spinel Dy2MgSe4 by the free ion's multiplets -> effective magnetic moment of the free f ion at 300 K 10.6 μ_B